Computed values

formula & symmetry & functional & ε$_∞$ (r2SCAN) \\
\hline
tetragonal LaBa$_4$SbTe$_4$ & I4/mmm & r²SCAN & 7.25 \\
tetragonal LiC$_2$O$_2$ & I$\bar{4}$ & r²SCAN & 3.11 \\
KBe2(BO3)F2 & R32 & r²SCAN & 2.15 \\
cubic RbTeO$_3$ & Fm$\bar{3}$m & r²SCAN & 8.14 \\
tetragonal BaO$_2$ & - & r²SCAN & 3.36 \\
orthorhombic PdCs$_2$S$_2$ & Immm & r²SCAN & 5.47 \\
rhombohedral YKS$_2$ & R$\bar{3}$m & r²SCAN & 4.42 \\
orthorhombic SnCs$_2$Cl$_4$ & Aea2 & r²SCAN & 3.02 \\